DFT results

crystal & case & theory & remark & nuclear quadrupole coupling constant C_Q of ¹⁷O [MHz] & EFG asymmetry parameter η \\
\hline
amorphous InGaZnO4 of low density (4.75 g/cm³) & O atom (bonded to 1 In, 1 Ga and 1 Zn; 2.63 Å from the defect) at an O vacancy holding two H (charge +2; as one H on metal and a hydroxyl; the missing O was bonded to 2 In and 1 Ga; nearest metals Ga at 1.7 Å, In at 2.0 Å, In at 2.3 Å, In at 3.6 Å and Zn at 4.6 Å) & DFT (r2SCAN) & such values missed their lab check; a learned potential made the glass & -3.69 & 0.72 \\